Computed values

| formula | theory | remark | ETS − EIS, with the adsorbed reactant as initial state [eV] |
|---|---|---|---|
| the reaction AlH3Cl* → AlH2Cl* + H* on Mo(110) | RPBE//rev-vdW-DF2 | a bond is so stretched that an adsorbate may be little more than its pieces; the program warned about an electronic state; the barrier may be too low, as DFT didn't follow the whole path | 0.45 |
| the reaction CH2CHC* → CHCHC* + H* on Ru(0001) | rev-vdW-DF2 | this method missed its lab check | 0.33 |